Computed values

formula	space group	functional	result
tetragonal RuNiTi₂	P4/mmm	r2SCAN	states at the Fermi level per eV per atom of its element (Ti 3d) 0.67; states at the Fermi level per eV per atom of its element (Ni 3d) 0.37; states at the Fermi level per eV per atom of its element (Ru 4d) 0.19
rhombohedral KNiC₂O₆	R-3	r2SCAN+U	states at the Fermi level per eV per atom of its element (Ni 3d) 0.19; states at the Fermi level per eV per atom of its element (C 2p) 0.002; states at the Fermi level per eV per atom of its element (O 2p) 0.28
rhombohedral Mn₄SbSe₈	R-3m	r2SCAN	states at the Fermi level per eV per atom of its element (Mn 3d) 0.23; states at the Fermi level per eV per atom of its element (Sb 5s) 0.026; states at the Fermi level per eV per atom of its element (Sb 5p) 0.071; states at the Fermi level per eV per atom of its element (Se 4p) 0.31
Y2Ag3Si	Fmmm	r2SCAN	states at the Fermi level per eV per atom of its element (Y 4d) 0.95; states at the Fermi level per eV per atom of its element (Ag 4d) 0.049; states at the Fermi level per eV per atom of its element (Si 3p) 0.45
monoclinic TiCoSe₄	P2/m	r2SCAN+rVV10	states at the Fermi level per eV per atom of its element (Co 3d) 0.77; states at the Fermi level per eV per atom of its element (Ti 3d) 0.26; states at the Fermi level per eV per atom of its element (Se 4p) 0.41
Ti3ReRh2	P4/mmm	r2SCAN	states at the Fermi level per eV per atom of its element (Ti 3d) 0.62; states at the Fermi level per eV per atom of its element (Re 5d) 0.12; states at the Fermi level per eV per atom of its element (Rh 4d) 0.53
rhombohedral GaRh₄Ge₃	R3	r2SCAN	states at the Fermi level per eV per atom of its element (Rh 4d) 0.87; states at the Fermi level per eV per atom of its element (Ga 4s) 0.048; states at the Fermi level per eV per atom of its element (Ga 4p) 0.22; states at the Fermi level per eV per atom of its element (Ge 4s) 0.069; states at the Fermi level per eV per atom of its element (Ge 4p) 0.27
CaAg2Zn4	I4/mmm	r2SCAN	states at the Fermi level per eV per atom of its element (Ca 3d) 0.47; states at the Fermi level per eV per atom of its element (Ag 4d) 0.045; states at the Fermi level per eV per atom of its element (Zn 3d) 0.005
cubic GaIn₈Pd₃	Pm-3m	r2SCAN	states at the Fermi level per eV per atom of its element (Pd 4d) 0.15; states at the Fermi level per eV per atom of its element (In 5s) 0.098; states at the Fermi level per eV per atom of its element (In 5p) 0.31; states at the Fermi level per eV per atom of its element (Ga 4s) 0.030; states at the Fermi level per eV per atom of its element (Ga 4p) 0.29
Zr2Ga	P-62m	r2SCAN	states at the Fermi level per eV per atom of its element (Zr 4d) 0.79; states at the Fermi level per eV per atom of its element (Ga 4s) 0.023; states at the Fermi level per eV per atom of its element (Ga 4p) 0.25
tetragonal Ni₄CoSc₅	P4/mmm	r2SCAN	states at the Fermi level per eV per atom of its element (Sc 3d) 0.49; states at the Fermi level per eV per atom of its element (Co 3d) 0.27; states at the Fermi level per eV per atom of its element (Ni 3d) 0.48
orthorhombic Ca₅Sb₄	Cmce	r2SCAN+rVV10	states at the Fermi level per eV per atom of its element (Ca 3d) 0.036; states at the Fermi level per eV per atom of its element (Sb 5s) 0.007; states at the Fermi level per eV per atom of its element (Sb 5p) 0.058
monoclinic ZnCuRh₆	C2/m	r2SCAN	states at the Fermi level per eV per atom of its element (Rh 4d) 0.91; states at the Fermi level per eV per atom of its element (Cu 3d) 0.36; states at the Fermi level per eV per atom of its element (Zn 3d) 0.021
monoclinic RuSc₂Ge₂	C2/m	r2SCAN	states at the Fermi level per eV per atom of its element (Sc 3d) 0.77; states at the Fermi level per eV per atom of its element (Ru 4d) 0.64; states at the Fermi level per eV per atom of its element (Ge 4s) 0.015; states at the Fermi level per eV per atom of its element (Ge 4p) 0.21
cubic GaPd₂Mg₃	Fd-3m	r2SCAN	states at the Fermi level per eV per atom of its element (Pd 4d) 0.21; states at the Fermi level per eV per atom of its element (Ga 4s) 0.088; states at the Fermi level per eV per atom of its element (Ga 4p) 0.72
CrGa4	Im-3m	r2SCAN	states at the Fermi level per eV per atom of its element (Cr 3d) 0.25; states at the Fermi level per eV per atom of its element (Ga 4s) 0.002; states at the Fermi level per eV per atom of its element (Ga 4p) 0.031